HfZrO₄ (P4̄m2), +1.2% biaxial strain in the (001) plane by PET-OMAD-S (machine-learned potential) => V/N 11.2 Å3/atom
Ag₇In₃ (P3m1), -1.5% biaxial strain in the (0001) plane by PBE+D3(BJ) => cell parameter a 2.946 Å, c 24.96 Å, mass density 9.733 g cm⁻³, average nearest-neighbor distance 2.906 Å, shortest bond length from In to its first coordination sphere 2.946 Å, distance from indium to the furthest atom in its first coordination sphere 3.074 Å